Calculated properties

crystal, symmetry, case, method, remark, result
Cd4ZnSe5, R-3m, on the lattice of Mg4ZnSe5, DFT (r2SCAN), -, mean distance to the nearest neighbour 2.707 Å; mean distance from the Cd site to its 6 nearest neighbours 2.747 Å
V2MoS6, R-3, +2.4% uniaxial strain along [11-20], rVV10, -, mean transverse strain -0.630 %
Cd3BeO4, I-42m, -, MACE-MPA-0 (machine-learned potential), -, formation energy -1.50 eV per atom
ZnMg3RbPAs2, Pmm2, on the lattice of CsMg3ZnPAs2, DFT (r2SCAN), -, calculated smallest direct gap 1.474 eV
CoTaSi, F-43m, -, AM05, -, bulk modulus 216 GPa
LaAlGe, P-6m2, -, hybrid DFT (HSE06), doubtful, mean Fermi velocity 4.657 10⁵ m/s
Al3GaAs3Sb, R3m, -, hybrid DFT (HSE06), -, formation energy -0.48 eV per atom
KHSe, R3m, -, DFT-PBEsol, -, density 2.688 g/cm³; mean distance to the nearest neighbour 1.975 Å; lattice constant a 5.090 Å; lattice constant c 9.837 Å; mean distance from the K site to its 3 nearest neighbours 2.944 Å